Simulation summary

Hf3SnO8 in P-1, temperature: 300
functional: Boltzmann equation in r²SCAN
directionally averaged lattice contribution to the thermal conductivity at 300 K (DFT, r2SCAN): 5.92 W/m·K
lowest principal lattice thermal conductivity at 300 K from the phonon Boltzmann equation with r2SCAN force constants: 4.90 W/m·K
lattice thermal conductivity anisotropy ratio κ_max/κ_min at 300 K (BTE, r2SCAN): 1.40
mean fractional phonon linewidth at T = 300 K from r²SCAN Boltzmann transport calculations: 1.81 %
relative coherence contribution to the lattice thermal conductivity at 300 K (BTE, r2SCAN): 9.20 %

MgAl₂GeN₄ in Pmn2₁, no. 31, temperature: 300
functional: Boltzmann equation in r²SCAN
directionally averaged lattice contribution to the thermal conductivity at 300 K (DFT, r2SCAN): 88.4 W/m·K
lowest principal lattice thermal conductivity at 300 K from the phonon Boltzmann equation with r2SCAN force constants: 83.56 W/m·K
lattice thermal conductivity anisotropy ratio κ_max/κ_min at 300 K (BTE, r2SCAN): 1.10
mean fractional phonon linewidth at T = 300 K from r²SCAN Boltzmann transport calculations: 0.30 %
relative coherence contribution to the lattice thermal conductivity at 300 K (BTE, r2SCAN): 0.26 %

ordered Mg₀.₄Cd₀.₆Se in Cmc2₁, no. 36, temperature: 300
functional: Boltzmann equation in r²SCAN
directionally averaged lattice contribution to the thermal conductivity at 300 K (DFT, r2SCAN): 3.7 W/m·K
lowest principal lattice thermal conductivity at 300 K from the phonon Boltzmann equation with r2SCAN force constants: 3.20 W/m·K
lattice thermal conductivity anisotropy ratio κ_max/κ_min at 300 K (BTE, r2SCAN): 1.40
mean fractional phonon linewidth at T = 300 K from r²SCAN Boltzmann transport calculations: 1.57 %
relative coherence contribution to the lattice thermal conductivity at 300 K (BTE, r2SCAN): 3.62 %

AgMgInTe₃ in Cm, no. 8, temperature: 300
functional: Boltzmann equation in r²SCAN
directionally averaged lattice contribution to the thermal conductivity at 300 K (DFT, r2SCAN): 2 W/m·K
lowest principal lattice thermal conductivity at 300 K from the phonon Boltzmann equation with r2SCAN force constants: 1.84 W/m·K
lattice thermal conductivity anisotropy ratio κ_max/κ_min at 300 K (BTE, r2SCAN): 1.24
mean fractional phonon linewidth at T = 300 K from r²SCAN Boltzmann transport calculations: 2.91 %
relative coherence contribution to the lattice thermal conductivity at 300 K (BTE, r2SCAN): 2.53 %

PtSe₂ in P3̄m1, no. 164, temperature: 300
functional: Boltzmann equation in r²SCAN+rVV10
remark: without scattering by electrons
directionally averaged lattice contribution to the thermal conductivity at 300 K (DFT, r2SCAN): 36.97 W/m·K
lowest principal lattice thermal conductivity at 300 K from the phonon Boltzmann equation with r2SCAN force constants: 2.98 W/m·K
lattice thermal conductivity anisotropy ratio κ_max/κ_min at 300 K (BTE, r2SCAN): 18.10
expt.: thermal conductivity = 40.42 W/(m K) (in the basal plane, 59 nm thick flake, from Eg mode, optothermal Raman)

Sn₃Te₄ in Cmmm, no. 65, temperature: 300
functional: Boltzmann equation in r²SCAN
remark: without scattering by electrons; metallic, and in good metals electrons carry most of the heat; the lattice part leaves out scattering by electrons, so may be too high
directionally averaged lattice contribution to the thermal conductivity at 300 K (DFT, r2SCAN): 1.11 W/m·K
lowest principal lattice thermal conductivity at 300 K from the phonon Boltzmann equation with r2SCAN force constants: 0.90 W/m·K
lattice thermal conductivity anisotropy ratio κ_max/κ_min at 300 K (BTE, r2SCAN): 1.52

NaMg₂F₅ in Cmcm, no. 63, temperature: 300
functional: Boltzmann equation in r²SCAN
directionally averaged lattice contribution to the thermal conductivity at 300 K (DFT, r2SCAN): 2.88 W/m·K
lowest principal lattice thermal conductivity at 300 K from the phonon Boltzmann equation with r2SCAN force constants: 2.70 W/m·K
lattice thermal conductivity anisotropy ratio κ_max/κ_min at 300 K (BTE, r2SCAN): 1.18
mean fractional phonon linewidth at T = 300 K from r²SCAN Boltzmann transport calculations: 5.65 %
relative coherence contribution to the lattice thermal conductivity at 300 K (BTE, r2SCAN): 21.78 %

ordered MgGe₀.₅Si₀.₅N₂ in Pc, no. 7, temperature: 300
functional: Boltzmann equation in r²SCAN
directionally averaged lattice contribution to the thermal conductivity at 300 K (DFT, r2SCAN): 55.7 W/m·K
lowest principal lattice thermal conductivity at 300 K from the phonon Boltzmann equation with r2SCAN force constants: 52.38 W/m·K
lattice thermal conductivity anisotropy ratio κ_max/κ_min at 300 K (BTE, r2SCAN): 1.12
mean fractional phonon linewidth at T = 300 K from r²SCAN Boltzmann transport calculations: 0.42 %
relative coherence contribution to the lattice thermal conductivity at 300 K (BTE, r2SCAN): 0.35 %

chalcopyrite CuInS₂, temperature: 300
functional: Boltzmann equation in r²SCAN
directionally averaged lattice contribution to the thermal conductivity at 300 K (DFT, r2SCAN): 9.1 W/m·K
lowest principal lattice thermal conductivity at 300 K from the phonon Boltzmann equation with r2SCAN force constants: 8.86 W/m·K
lattice thermal conductivity anisotropy ratio κ_max/κ_min at 300 K (BTE, r2SCAN): 1.08
mean fractional phonon linewidth ⟨Γ/ω⟩ at T = 300 K from r²SCAN: 1.8 %
relative coherence contribution to the lattice thermal conductivity at 300 K (BTE, r2SCAN): 1.49 %
expt.: thermal conductivity = 0.037 W/(cm K) (chalcopyrite)

Mg₄TiN₄ in Cmcm, no. 63, temperature: 300
functional: Boltzmann equation in r²SCAN
directionally averaged lattice contribution to the thermal conductivity at 300 K (DFT, r2SCAN): 13.99 W/m·K
lowest principal lattice thermal conductivity at 300 K from the phonon Boltzmann equation with r2SCAN force constants: 12.27 W/m·K
lattice thermal conductivity anisotropy ratio κ_max/κ_min at 300 K (BTE, r2SCAN): 1.25
mean fractional phonon linewidth at T = 300 K from r²SCAN Boltzmann transport calculations: 1.58 %
relative coherence contribution to the lattice thermal conductivity at 300 K (BTE, r2SCAN): 4.35 %

Cu₂CdIn₂S₅ in Cm, no. 8, temperature: 300
functional: Boltzmann equation in r²SCAN
directionally averaged lattice contribution to the thermal conductivity at 300 K (DFT, r2SCAN): 5.98 W/m·K
lowest principal lattice thermal conductivity at 300 K from the phonon Boltzmann equation with r2SCAN force constants: 5.49 W/m·K
lattice thermal conductivity anisotropy ratio κ_max/κ_min at 300 K (BTE, r2SCAN): 1.20
mean fractional phonon linewidth at T = 300 K from r²SCAN Boltzmann transport calculations: 2.20 %
relative coherence contribution to the lattice thermal conductivity at 300 K (BTE, r2SCAN): 2.08 %

Li₃MoO₄ in P1̄, no. 2, temperature: 300
functional: Boltzmann equation in r²SCAN
directionally averaged lattice contribution to the thermal conductivity at 300 K (DFT, r2SCAN): 4.31 W/m·K
lowest principal lattice thermal conductivity at 300 K from the phonon Boltzmann equation with r2SCAN force constants: 3.64 W/m·K
lattice thermal conductivity anisotropy ratio κ_max/κ_min at 300 K (BTE, r2SCAN): 1.43
mean fractional phonon linewidth at T = 300 K from r²SCAN Boltzmann transport calculations: 4.14 %
relative coherence contribution to the lattice thermal conductivity at 300 K (BTE, r2SCAN): 15.05 %

Sc₂In₄O₉ in P3̄c1, no. 165, temperature: 300
functional: Boltzmann equation in r²SCAN
directionally averaged lattice contribution to the thermal conductivity at 300 K (DFT, r2SCAN): 10.0 W/m·K
lowest principal lattice thermal conductivity at 300 K from the phonon Boltzmann equation with r2SCAN force constants: 9.97 W/m·K
lattice thermal conductivity anisotropy ratio κ_max/κ_min at 300 K (BTE, r2SCAN): 1.02
mean fractional phonon linewidth at T = 300 K from r²SCAN Boltzmann transport calculations: 1.77 %
relative coherence contribution to the lattice thermal conductivity at 300 K (BTE, r2SCAN): 5.35 %

BaW₂O₆ in Cmcm, no. 63, temperature: 300
functional: Boltzmann equation in r²SCAN
remark: without scattering by electrons; metallic, and in good metals electrons carry most of the heat; the lattice part leaves out scattering by electrons, so may be too high
directionally averaged lattice contribution to the thermal conductivity at 300 K (DFT, r2SCAN): 9.56 W/m·K
lowest principal lattice thermal conductivity at 300 K from the phonon Boltzmann equation with r2SCAN force constants: 5.73 W/m·K
lattice thermal conductivity anisotropy ratio κ_max/κ_min at 300 K (BTE, r2SCAN): 2.81

Li₇NbO₆ in P1, no. 1, temperature: 300
functional: Boltzmann equation in r²SCAN
directionally averaged lattice contribution to the thermal conductivity at 300 K (DFT, r2SCAN): 2.96 W/m·K
lowest principal lattice thermal conductivity at 300 K from the phonon Boltzmann equation with r2SCAN force constants: 2.52 W/m·K
lattice thermal conductivity anisotropy ratio κ_max/κ_min at 300 K (BTE, r2SCAN): 1.32
mean fractional phonon linewidth ⟨Γ/ω⟩ at T = 300 K from r²SCAN: 5.7 %
relative coherence contribution to the lattice thermal conductivity at 300 K (BTE, r2SCAN): 28.73 %

pyrochlore La₂Hf₂O₇, temperature: 300
functional: Boltzmann equation in r²SCAN
directionally averaged lattice contribution to the thermal conductivity at 300 K (DFT, r2SCAN): 3 W/m·K
lowest principal lattice thermal conductivity at 300 K from the phonon Boltzmann equation with r2SCAN force constants: 2.96 W/m·K
lattice thermal conductivity anisotropy ratio κ_max/κ_min at 300 K (BTE, r2SCAN): 1.00
mean fractional phonon linewidth at T = 300 K from r²SCAN Boltzmann transport calculations: 4.05 %
relative coherence contribution to the lattice thermal conductivity at 300 K (BTE, r2SCAN): 19.51 %